Simulation summary

Crystal, Symmetry, System, Method, Remark, Result
RhIr3Ru2Zr2, "Fmmm, no. 69", -, DFT (PBEsol), -, electronic density of states near the Fermi level (within about 0.4 eV) 0.965 states/eV per atom; ΔE_mix vs. P4/mmm ZrRuIr2 and P4/mmm ZrRuRh2 0.065 meV per atom
Ni2TaTe3, -, "point defect Co_Ni (9-fold site) in a sheet, 1/12 substitution", HSE06 hybrid DFT, -, electronic density of states near the Fermi level (within about 0.4 eV) 0.318 states/eV per atom
PdRh2Mg6, "P-3m1, no. 164", "point defect Zn_Mg (next to 3 Mg, 1 Pd and 3 Rh), 1/24 substitution", HSE06 hybrid DFT, -, electronic density of states near the Fermi level (within about 0.4 eV) 0.253 states/eV per atom
Y2Mg9Sr, "R-3m, no. 166", "neutral point defect Mg_Y, 48-site supercell", r2SCAN meta-GGA, -, electronic density of states near the Fermi level (within about 0.4 eV) 0.700 states/eV per atom
TaW2B4, Immm, "neutral B vacancy (9-fold site), 35-atom cell", HSE06 hybrid DFT, -, electronic density of states near the Fermi level (within about 0.4 eV) 0.242 states/eV per atom
Hf3Zr2TaN6, P3m1, "neutral Hf vacancy (site 3 of 3), 48-atom cell", r²SCAN-L, -, electronic density of states near the Fermi level (within about 0.4 eV) 0.252 states/eV per atom
Al2NiSr, "R-3m, no. 166", "point defect Ga_Al, 1/16 substitution", HISS, -, electronic density of states near the Fermi level (within about 0.4 eV) 0.530 states/eV per atom
HfZrAg, P4/nmm, "Au substituting for Ag, 1 in 8", HSE06 hybrid DFT, -, electronic density of states near the Fermi level (within about 0.4 eV) 0.748 states/eV per atom
mitrofanovite Pt3Te4, -, "point defect Ru_Pt (next to 6 Te), 1/12 substitution", r2SCAN meta-GGA, -, electronic density of states near the Fermi level (within about 0.4 eV) 0.456 states/eV per atom
NaCl-type neptunium monotelluride, -, "point defect Y_Np, 1/16 substitution", r2SCAN meta-GGA, -, electronic density of states near the Fermi level (within about 0.4 eV) 0.954 states/eV per atom; spin polarization P close to the Fermi level 54.20 %; total spin moment per cell 65.97 μ_B; largest atomic spin magnetic moment 4.188 μ_B
Al5N4P, "I-4m2, no. 119", "neutral point defect Va_P, 50-site supercell", HSE06 hybrid DFT, -, electronic density of states near the Fermi level (within about 0.4 eV) 0.115 states/eV per atom
CuAg2NiO4, "P2/m, no. 10", -, DFT (PBEsol), doubtful: this method may have relaxed the cell to another structure than the given one, electronic density of states near the Fermi level (within about 0.4 eV) 0.549 states/eV per atom; spin polarization P close to the Fermi level -10.64 %; largest atomic spin magnetic moment 0.452 μ_B